r2SCAN+rVV10 gives the ligand transfer F* + AlCl(CH3)2 → CH3* + AlFCl(CH3), which hands CH3 to a top Si atom (originally bonded to 3 N and 1 F) on (0001) face of beta-Si3N4 bearing 6.0 fluorine atoms and 6.0 NH per square nanometer (surface area of 1.50 nm² per cell) an interatomic C-Si distance in the activated complex (bond made by the reaction) of 2.15 Å, an interatomic Al-F distance in the activated complex (bond made by the reaction) of 1.74 Å, an aluminum-carbon distance in the transition-state geometry, for the bond that breaks of 2.11 Å, a fluorine-silicon distance in the transition-state geometry, for the bond that breaks of 1.98 Å and a lower bound on the imaginary frequency of the transition state of 124 cm-1.